DFT results

* amorphous Al15.1Hf13.1Ba11.5O60.3: r²SCAN with HSE06's shift (remark: a learned potential made the glass) calculated Tauc gap 5.46 eV, refractive index at 633 nm 1.828
* a-Ti$_{0.75}$Si$_{0.25}$O$_{2}$: r²SCAN with HSE06's shift (remark: a learned potential made the glass) calculated Tauc gap 4.16 eV, refractive index at 633 nm 2.139
* a-Zr$_{0.55}$Si$_{0.37}$La$_{0.08}$O$_{1.96}$: r²SCAN with HSE06's shift (remark: a learned potential made the glass) calculated Tauc gap 5.47 eV, refractive index at 633 nm 1.937
* amorphous Zr44Si29Hf27 oxide: r²SCAN with HSE06's shift (remark: a learned potential made the glass) calculated Tauc gap 5.44 eV, refractive index at 633 nm 1.967
* amorphous Hf77Si23 oxide: r²SCAN with HSE06's shift (remark: a learned potential made the glass) calculated Tauc gap 5.69 eV, refractive index at 633 nm 1.951
* a-Ge$_{50}$Sb$_{11}$Se$_{39}$: r²SCAN with HSE06's shift (remark: a learned potential made the glass; this method failed a lab check: Tauc gap, between like materials) calculated Tauc gap 0.600 eV
* a-Ta$_{0.73}$Y$_{0.27}$O$_{2.23}$: r²SCAN with HSE06's shift (remark: a learned potential made the glass) calculated Tauc gap 4.86 eV, refractive index at 633 nm 2.066
* amorphous Al58Mg23La14Nb5 oxide: r²SCAN with HSE06's shift (remark: a learned potential made the glass) calculated Tauc gap 4.89 eV, refractive index at 633 nm 1.772
* a-Ge$_{18}$Sb$_{6}$Se$_{63}$Sn$_{13}$: r²SCAN with HSE06's shift (remark: a learned potential made the glass; this method failed a lab check: Tauc gap, between like materials) calculated Tauc gap 1.29 eV
* a-As$_{40}$Ga$_{27}$Se$_{33}$: r²SCAN with HSE06's shift (remark: a learned potential made the glass; this method failed a lab check: Tauc gap, between like materials) calculated Tauc gap 1.13 eV
* amorphous As34S66: r²SCAN with HSE06's shift (remark: a learned potential made the glass; this method failed a lab check: Tauc gap, between like materials) calculated Tauc gap 2.10 eV
* a-Ge$_{33}$S$_{10}$Se$_{20}$Te$_{37}$: r²SCAN with HSE06's shift (remark: a learned potential made the glass; this method failed a lab check: Tauc gap, between like materials) calculated Tauc gap 0.832 eV
* a-Ta$_{0.4}$Al$_{0.31}$Hf$_{0.29}$O$_{2.045}$: r²SCAN with HSE06's shift (remark: a learned potential made the glass) calculated Tauc gap 4.85 eV, refractive index at 633 nm 2.004
* a-Si$_{0.38}$Sr$_{0.38}$B$_{0.24}$O$_{1.5}$: r²SCAN with HSE06's shift (remark: a learned potential made the glass) calculated Tauc gap 6.13 eV, refractive index at 633 nm 1.603
* a-Ge$_{40}$S$_{54}$Te$_{6}$: r²SCAN with HSE06's shift (remark: a learned potential made the glass; this method failed a lab check: Tauc gap, between like materials) calculated Tauc gap 1.49 eV
* a-Hf$_{0.79}$Al$_{0.12}$Sr$_{0.09}$O$_{1.85}$: r²SCAN with HSE06's shift (remark: a learned potential made the glass) calculated Tauc gap 5.55 eV, refractive index at 633 nm 2.019
* a-Ga$_{20}$Ge$_{44}$Se$_{36}$: r²SCAN with HSE06's shift (remark: a learned potential made the glass; this method failed a lab check: Tauc gap, between like materials) calculated Tauc gap 0.780 eV
* a-As$_{31}$Sb$_{15}$Se$_{54}$: r²SCAN with HSE06's shift (remark: a learned potential made the glass; this method failed a lab check: Tauc gap, between like materials) calculated Tauc gap 1.37 eV
* a-Al$_{0.49}$Si$_{0.28}$Hf$_{0.23}$O$_{x}$N$_{y}$ (N/(N+O) = 0.43): r²SCAN with HSE06's shift (remark: a learned potential made the glass) calculated Tauc gap 4.41 eV, refractive index at 633 nm 1.987
* a-In$_{0.73}$W$_{0.16}$Ga$_{0.11}$O$_{1.74}$: r²SCAN with HSE06's shift (remark: a learned potential made the glass) calculated Tauc gap 3.07 eV, refractive index at 633 nm 2.093
* a-Ge$_{22}$S$_{12}$Se$_{66}$: r²SCAN with HSE06's shift (remark: a learned potential made the glass; this method failed a lab check: Tauc gap, between like materials) calculated Tauc gap 1.81 eV
* a-Ti$_{0.85}$Bi$_{0.15}$O$_{1.925}$: r²SCAN with HSE06's shift (remark: a learned potential made the glass) calculated Tauc gap 3.80 eV, refractive index at 633 nm 2.442
* amorphous Nb57Ti43 oxide: r²SCAN with HSE06's shift (remark: a learned potential made the glass) calculated Tauc gap 4.06 eV, refractive index at 633 nm 2.287
* a-Hf$_{0.59}$Y$_{0.35}$Ti$_{0.06}$O$_{1.825}$: r²SCAN with HSE06's shift (remark: a learned potential made the glass) calculated Tauc gap 4.87 eV, refractive index at 633 nm 2.058